First-principles data

[ωB97M-V//ωB97X-D3(BJ)] gas-phase dissociation InH(NMe2)⁺ → In(NMe2)⁺ + H (remark: not checked against measurements): 0 K dissociation energy = 1.50 eV
[ωB97M-V//ωB97X-D3(BJ)] TeOF⁺ → TeF⁺ + O (gas phase) (remark: not checked against measurements): 0 K dissociation energy = 3.48 eV
[ωB97M-V//ωB97X-D3(BJ)] AsFBr2⁺ → AsBr2⁺ + F (gas phase) (remark: not checked against measurements): 0 K dissociation energy = 2.53 eV
[ωB97M-V//ωB97X-D3(BJ)] gas-phase dissociation MoCp2(OH)2⁺ → MoCp2(OH)⁺ + OH (remark: not checked against measurements): 0 K dissociation energy = 2.32 eV
[ωB97M-V//ωB97X-D3(BJ)] gas-phase dissociation Hf(OMe)3(SMe)⁻ → Hf(OMe)2(SMe)⁻ + OCH3 (remark: not checked against measurements; the ion is at best metastable; a dipole-bound anion wouldn't show in this basis): 0 K dissociation energy = 4.37 eV
[ωB97M-V//ωB97X-D3(BJ)] the gas-phase dissociation Nb(NtBu)(NEt2)⁻ → Nb(NEt2) + NtBu⁻ (remark: not checked against measurements; a ground state's spin is unsure; spin-contaminated): 0 K dissociation energy = 5.59 eV
[ωB97M-V//ωB97X-D3(BJ)] the gas-phase dissociation ClNO⁻ (in loosely held pieces) → NO + Cl⁻ (remark: not checked against measurements): 0 K dissociation energy = 0.18 eV
[ωB97M-V//ωB97X-D3(BJ)] the gas-phase dissociation WF(OH)⁻ → WF⁻ + OH (remark: not checked against measurements): 0 K dissociation energy = 4.94 eV
[ωB97M-V//ωB97X-D3(BJ)] SH neutral loss (Si(SH)4⁻ → Si(SH)3⁻, gas phase) (remark: not checked against measurements): 0 K dissociation energy = 1.64 eV
[ωB97M-V//ωB97X-D3(BJ)] the gas-phase dissociation AlF3(CO)⁻ → AlF2(CO) + F⁻ (remark: not checked against measurements): 0 K dissociation energy = 4.81 eV
[ωB97M-V//ωB97X-D3(BJ)] Cl⁺ elimination from VO2Cl⁺ in vacuum to yield VO2 (remark: not checked against measurements; the double hybrid and the other functionals disagree): 0 K dissociation energy = 5.90 eV
[ωB97M-V//ωB97X-D3(BJ)] TeO(OH)⁺ + O dissociation channel of the isolated, rearranged TeO2(OH)⁺ ion (remark: not checked against measurements): 0 K dissociation energy = 1.99 eV
[ωB97M-V//ωB97X-D3(BJ)] gas-phase dissociation Rh(hfac)(cod)⁺ → Rh(cod) + hfac⁺ (rearranged), cod: 1,5-cyclooctadiene, hfac: hexafluoroacetylacetonato (remark: not checked against measurements): 0 K dissociation energy = 7.18 eV
[ωB97M-V//ωB97X-D3(BJ)] breakup of the free CuI⁺ molecular ion into atomic copper and I⁺ (remark: not checked against measurements; includes a large, rough spin-orbit shift): 0 K dissociation energy = 4.36 eV
[ωB97M-V//ωB97X-D3(BJ)] gas-phase dissociation W(CO)5(NCMe)⁺ → W(CO)5⁺ + MeCN, NCMe: acetonitrile (remark: not checked against measurements; far from the other functionals): 0 K dissociation energy = 2.42 eV
[ωB97M-V//ωB97X-D3(BJ)] gas-phase dissociation BH3(thf)⁺ → BH2(thf)⁺ + H, thf: tetrahydrofuran (remark: not checked against measurements): 0 K dissociation energy = 0.38 eV
[ωB97M-V//ωB97X-D3(BJ)] gas-phase dissociation MoO2MeCl⁺ (rearranged) → Mo(O)MeCl⁺ + O (remark: not checked against measurements): 0 K dissociation energy = 5.35 eV
[ωB97M-V//ωB97X-D3(BJ)] BaCl2⁺ → BaCl⁺ + Cl (gas phase) (remark: not checked against measurements): 0 K dissociation energy = 1.06 eV
[ωB97M-V//ωB97X-D3(BJ)] gas-phase dissociation BCl2(OSiMe3)⁻ → BCl(OSiMe3)⁻ (as loosely held pieces) + Cl (remark: not checked against measurements; the ion is at best metastable; a dipole-bound anion wouldn't show in this basis): 0 K dissociation energy = 3.57 eV
[ωB97M-V//ωB97X-D3(BJ)] breakup of the free negative ion ZnH(SiH3)⁻ into Zn(SiH3) and H⁻ fragments (remark: not checked against measurements): 0 K dissociation energy = 2.53 eV
[ωB97M-V//ωB97X-D3(BJ)] breakup of the free negative ion ZnCl2(NH3)⁻ into ZnCl(NH3) and Cl⁻ fragments (remark: not checked against measurements): 0 K dissociation energy = 1.53 eV
[ωB97M-V//ωB97X-D3(BJ)] gas-phase dissociation ScCl2(SMe)⁺ → ScCl(SMe)⁺ + Cl (remark: not checked against measurements): 0 K dissociation energy = 2.83 eV
[ωB97M-V//ωB97X-D3(BJ)] Co(OH)2⁺ → Co(OH)⁺ + OH (gas phase) (remark: not checked against measurements): 0 K dissociation energy = 2.80 eV
[ωB97M-V//ωB97X-D3(BJ)] the gas-phase dissociation Hf(OiPr)2⁺ → Hf(OiPr) + OiPr⁺ (rearranged) (remark: not checked against measurements): 0 K dissociation energy = 4.67 eV